Computed values

Within DFT-LDA, AFE Pbca ZrO2 containing substitutional C (1.56% of anion sites) and compensating O vacancies (1.56% of O sites) (stress-free, Zr32CO62 cell) (remark: not checked against measurements) is found to have an energy difference from the polar Pca2_1 phase, E − E(Pca2_1) of -9.3 meV per formula unit.
antipolar orthorhombic (Pbca) Hf0.5Zr0.5O2 co-doped with 6.25 cat.% Mg and 6.25 cat.% W (stress-free, one quasi-random Hf14Zr14Mg2W2O64 cell) was studied in r2SCAN meta-GGA (remark: not checked against measurements), where its energy difference from the polar Pca2_1 phase, E − E(Pca2_1) equals -5.8 meV per formula unit.
Within DFT-LDA, Ho-doped, O-deficient tetragonal Hf0.5Zr0.5O2 (P42/nmc) with Ho on 12.5% of cation sites and compensating vacancies on 3.12% of O sites (stress-free, one quasi-random Hf14Zr14Ho4O62 cell) (remark: the same calculation in r2SCAN+rVV10 missed its lab check) is found to have an energy difference from the polar Pca2_1 phase, E − E(Pca2_1) of -31.5 meV per formula unit.
non-polar orthorhombic (Pbcn) HfO2 with Sc on 6.25% of the cation sites and V on 6.25% of the cation sites (stress-free, one quasi-random Hf28Sc2V2O64 cell) was studied in r2SCAN+rVV10 (remark: not checked against measurements), where its energy difference from the polar Pca2_1 phase, E − E(Pca2_1) equals 25.0 meV per formula unit.
Within r2SCAN meta-GGA, antipolar orthorhombic (Pbca) ZrO2 co-doped with 3.12 cat.% Ca and 6.25 cat.% Nb (stress-free, one quasi-random Zr29Nb2CaO64 cell) (remark: not checked against measurements) is found to have an energy difference from the polar Pca2_1 phase, E − E(Pca2_1) of -9.9 meV per formula unit.
Within DFT (PBEsol), monoclinic (P21/c) ZrO2 with Sc on 3.12% of cation sites and Cl on 1.56% of anion sites (stress-free, one quasi-random Zr31ScO63Cl cell) (remark: not checked against measurements) is found to have an energy difference from the polar Pca2_1 phase, E − E(Pca2_1) of -50.8 meV per formula unit.
Within DFT-LDA, antipolar orthorhombic (Pbca) ZrO2 co-doped with 3.12 cat.% Mg and 3.12 cat.% Mo (stress-free, one quasi-random Zr30MgMoO64 cell) (remark: not checked against measurements) is found to have an energy difference from the polar Pca2_1 phase, E − E(Pca2_1) of -13.6 meV per formula unit.
Within r2SCAN meta-GGA, centrosymmetric orthorhombic (Pbcn) HfO2 with La dopants on 3.12% and V dopants on 3.12% of the metal sites (stress-free, one quasi-random Hf30LaVO64 cell) (remark: not checked against measurements) is found to have an energy difference from the polar Pca2_1 phase, E − E(Pca2_1) of 4.5 meV per formula unit.
monoclinic P21/c Hf0.75Zr0.25O2 with 6.25% cation-site Sr doping and 3.12% of O sites vacant for charge compensation (stress-free, one quasi-random Hf23Zr7Sr2O62 cell) was studied in DFT-LDA (remark: not checked against measurements), where its energy difference from the polar Pca2_1 phase, E − E(Pca2_1) equals -21.4 meV per formula unit.
Al+V co-substituted Hf0.5Zr0.5O2 with the tetragonal P42/nmc structure (cation-site fractions: 9.38% Al, 9.38% V) (stress-free, one quasi-random Hf13Zr13Al3V3O64 cell) was studied in DFT-LDA (remark: the same calculation in r2SCAN+rVV10 missed its lab check; the tetragonal cell is distorted, and is tetragonal only on average), where its energy difference from the polar Pca2_1 phase, E − E(Pca2_1) equals -42.7 meV per formula unit.
antipolar orthorhombic (Pbca) Hf0.5Zr0.5O2 co-doped with 6.25 cat.% La and 3.12 cat.% W (stress-free, one quasi-random Zr15Hf14La2WO64 cell) was studied in DFT (PBEsol) (remark: not checked against measurements), where its energy difference from the polar Pca2_1 phase, E − E(Pca2_1) equals -13.3 meV per formula unit.
Hf0.25Zr0.75O2 in the antipolar Pbca structure with a cation-site Ti doping level of 6.25% (stress-free, one quasi-random Zr23Hf7Ti2O64 cell) was studied in r2SCAN meta-GGA (remark: not checked against measurements), where its energy difference from the polar Pca2_1 phase, E − E(Pca2_1) equals -6.6 meV per formula unit.
La,Gd-codoped t-Hf0.5Zr0.5O2 (P42/nmc) with 3.12% La and 3.12% Gd on the cation sublattice and 1.56% of O sites vacant for charge compensation (stress-free, one quasi-random Hf15Zr15LaGdO63 cell) was studied in DFT (PBEsol) (remark: the same calculation in r2SCAN+rVV10 missed its lab check; the tetragonal cell is distorted, and is tetragonal only on average), where its energy difference from the polar Pca2_1 phase, E − E(Pca2_1) equals 16.1 meV per formula unit.
Within DFT (PBEsol), monoclinic P21/c Hf0.75Zr0.25O2 with 6.25% cation-site Ga doping and 1.56% of O sites vacant for charge compensation (stress-free, one quasi-random Hf23Zr7Ga2O63 cell) (remark: not checked against measurements) is found to have an energy difference from the polar Pca2_1 phase, E − E(Pca2_1) of -54.5 meV per formula unit.
Within r2SCAN+rVV10, tetragonal (P42/nmc) ZrO2 with Y on 12.5% of the cation sites and W on 6.25% of the cation sites (stress-free, one quasi-random Zr26Y4W2O64 cell) (remark: this method missed its lab check; the tetragonal cell is distorted, and is tetragonal only on average) is found to have an energy difference from the polar Pca2_1 phase, E − E(Pca2_1) of -26.1 meV per formula unit.
Hf0.5Zr0.5O2:La,P (3.12 and 3.12 cat%, respectively) in the monoclinic P21/c phase (stress-free, one quasi-random Hf15Zr15LaPO64 cell) was studied in DFT-LDA (remark: not checked against measurements), where its energy difference from the polar Pca2_1 phase, E − E(Pca2_1) equals -19.6 meV per formula unit.